Simulation summary

Cu$_4$AlInS$_6$ in Cm, -2% axial strain in the [001] direction by CHGNet 0.3.0 (machine-learned potential) → strain energy per atom 1.009 meV per atom, uniaxial tensile stress (negative in compression) -0.750 GPa
BaGa$_2$B$_2$O$_7$ in Cmcm, under biaxial strain of -4.5% in the (001) plane by r2SCAN meta-GGA → strain energy per atom 38.01 meV per atom, ⟨σ$_∥$⟩ (tension positive) -11.04 GPa
BaPbAl$_4$S$_8$ in P422, under biaxial strain of +3% in the (100) plane by r2SCAN meta-GGA → strain energy per atom 11.80 meV per atom, ⟨σ$_∥$⟩ (tension positive) 2.519 GPa
Hg$_3$Zn$_5$S$_6$Se$_2$ in P3m1, (0001) plane strained biaxially by +1.6%, remaining dimensions unchanged by MACE-MPA-0 (machine-learned potential) → strain energy per atom 4.170 meV per atom, ⟨σ$_∥$⟩ (tension positive) 1.717 GPa
Ir$_3$Co$_4$ in R3m, under uniaxial strain of +2% in the [1$\bar{1}$00] direction, other dimensions fixed by PET-OMat-S (machine-learned potential) → strain energy per atom 7.088 meV per atom, uniaxial tensile stress (negative in compression) 8.607 GPa
LN-type zinc metatitanate, +3.6% axial strain in the [0001] direction by rigid-ion Morse (force field) → strain energy per atom 12.10 meV per atom, uniaxial tensile stress (negative in compression) 10.73 GPa
K$_2$LiScBr$_6$ in I4/m, (001) plane strained biaxially by +1.5%, remaining dimensions unchanged by PET-OMat-S (machine-learned potential) → strain energy per atom 1.582 meV per atom, ⟨σ$_∥$⟩ (tension positive) 0.531 GPa
CoNi$_4$ in R$\bar{3}$m, +2.4% axial strain in the [0001] direction by SevenNet-l3i5 (machine-learned potential) → strain energy per atom 6.489 meV per atom, uniaxial tensile stress (negative in compression) 7.985 GPa
LiNbO3-type ZnSnO3 in R3c, +3.6% uniaxial strain along [1-100] by DFT (PBEsol) → strain energy per atom 9.319 meV per atom, uniaxial tensile stress (negative in compression) 7.422 GPa
Mn$_2$Fe$_3$Ni$_2$ in I4mm, under biaxial strain of -3% in the (110) plane by MEAM (force field) → strain energy per atom 10.80 meV per atom, ⟨σ$_∥$⟩ (tension positive) -5.364 GPa
monoclinic magnesium wolframate, (001) plane strained biaxially by +1%, remaining dimensions unchanged by r2SCAN+rVV10 → strain energy per atom 1.929 meV per atom, ⟨σ$_∥$⟩ (tension positive) 3.351 GPa
Cu2ZnGeS4 in Ama2, -0.75% biaxial strain in the (100) plane by PET-OMat-S (machine-learned potential) → strain energy per atom 0.509 meV per atom, ⟨σ$_∥$⟩ (tension positive) -0.546 GPa
GaB$_5$P$_6$ in P3m1, (10$\bar{1}$0) plane strained biaxially by +3%, remaining dimensions unchanged by SevenNet-l3i5 (machine-learned potential) → strain energy per atom 22.62 meV per atom, ⟨σ$_∥$⟩ (tension positive) 8.798 GPa
GeI$_3$ in R$\bar{3}$, under biaxial strain of +3% in the (10$\bar{1}$0) plane by rev-vdW-DF2 → strain energy per atom 3.477 meV per atom, ⟨σ$_∥$⟩ (tension positive) 0.406 GPa
BaZn$_2$As$_2$ in P$\bar{3}$m1, (0001) plane strained biaxially by +2%, remaining dimensions unchanged by DFT (PBEsol) → strain energy per atom 6.965 meV per atom, ⟨σ$_∥$⟩ (tension positive) 2.420 GPa
Sn2SeTe, sheet, -1% biaxial strain in its plane by SevenNet-0 (machine-learned potential) → strain energy per atom 1.381 meV per atom, avg. in-plane σ$_{2D}$ (tension > 0) -0.454 N/m
CdGa$_4$As$_4$Se in R3m, +1% axial strain in the [11$\bar{2}$0] direction by r2SCAN meta-GGA → strain energy per atom 0.672 meV per atom, uniaxial tensile stress (negative in compression) 0.989 GPa
FeNb$_2$S$_6$ in Cm, +1.6% axial strain in the [010] direction by rVV10 → strain energy per atom 1.916 meV per atom, uniaxial tensile stress (negative in compression) 2.024 GPa
calcium dihydride in Fm$\bar{3}$m, under biaxial strain of -1% in the (001) plane by DFT-LDA → strain energy per atom 1.024 meV per atom, ⟨σ$_∥$⟩ (tension positive) -1.143 GPa
L10 AuCu, under uniaxial strain of +1.6% in the [110] direction, other dimensions fixed by PET-MAD-S 1.6 (machine-learned potential) → strain energy per atom 2.048 meV per atom, uniaxial tensile stress (negative in compression) 2.767 GPa
plumbic oxide in I4$_1$/amd, (100) plane strained biaxially by +3%, remaining dimensions unchanged by MACE-MPA-0 (machine-learned potential) → strain energy per atom 14.87 meV per atom, ⟨σ$_∥$⟩ (tension positive) 4.264 GPa
CdHg$_3$Zn$_3$Te$_7$ in R3m, under biaxial strain of +1.2% in the (0001) plane by SG4 → strain energy per atom 2.038 meV per atom, ⟨σ$_∥$⟩ (tension positive) 0.905 GPa
Zr2NiS4 in Cm, -4.5% uniaxial strain along [010] by r2SCAN meta-GGA → strain energy per atom 20.39 meV per atom, uniaxial tensile stress (negative in compression) -7.527 GPa
SnGeBi$_4$Se$_8$, nanosheet, in-plane ε$_{xx}$ = ε$_{yy}$ = +2% by r2SCAN+D3(BJ) → strain energy per atom 5.105 meV per atom, avg. in-plane σ$_{2D}$ (tension > 0) 1.953 N/m
Rb$_3$RhO$_4$ in I4/mmm, under uniaxial strain of -3% in the [100] direction, other dimensions fixed by PET-OMat-S (machine-learned potential) → strain energy per atom 4.598 meV per atom, uniaxial tensile stress (negative in compression) -2.447 GPa
Mn$_4$Pt$_2$CuAg in C222, under biaxial strain of +3% in the (001) plane by PET-OMat-S (machine-learned potential) → strain energy per atom 17.75 meV per atom, ⟨σ$_∥$⟩ (tension positive) 6.151 GPa
BaSrGeAs$_2$ in P2$_1$, under biaxial strain of +0.75% in the (001) plane by MACE-MPA-0 (machine-learned potential) → strain energy per atom 0.781 meV per atom, ⟨σ$_∥$⟩ (tension positive) 0.544 GPa
PrTiGe in P4/nmm, (100) plane strained biaxially by +2.4%, remaining dimensions unchanged by SevenNet-l3i5 (machine-learned potential) → strain energy per atom 13.31 meV per atom, ⟨σ$_∥$⟩ (tension positive) 3.693 GPa
BaZnSi in P63/mmc, +1.2% biaxial strain in the (10-10) plane by MACE-MPA-0 (machine-learned potential) → strain energy per atom 2.156 meV per atom, ⟨σ$_∥$⟩ (tension positive) 1.032 GPa
WMoSi$_3$C$_5$ in R3m, under biaxial strain of -1.5% in the (0001) plane by MACE-MPA-0 (machine-learned potential) → strain energy per atom 5.430 meV per atom, ⟨σ$_∥$⟩ (tension positive) -5.252 GPa
CsKMoOF$_5$ in Imm2, (010) plane strained biaxially by +2%, remaining dimensions unchanged by SevenNet-l3i5 (machine-learned potential) → strain energy per atom 0.633 meV per atom, ⟨σ$_∥$⟩ (tension positive) 0.225 GPa
La$_4$N$_2$O$_3$ in C2/m, (001) plane strained biaxially by +2.4%, remaining dimensions unchanged by r2SCAN meta-GGA → strain energy per atom 12.87 meV per atom, ⟨σ$_∥$⟩ (tension positive) 4.412 GPa